At the r²SCAN+rVV10 level, a free-standing wurtzite (P6_3mc) AlN(0001) slab with 6 cation layers ((2×2) surface cell of 33 Å², Cl⁻ added to the positive face and H⁺ to the negative face, 2 of each) (remark: not checked against measurements) shows a mean bond length of N bound to 3 cations (at the polarization's negative face) of 1.79 Å, a mean Bader charge of N bound to 3 cations (at the polarization's negative face) of -2.36 e, a mean bond length of NH bound to 3 cations (at the polarization's negative face) of 1.89 Å and a mean Bader charge of NH bound to 3 cations (at the polarization's negative face) of -1.63 e.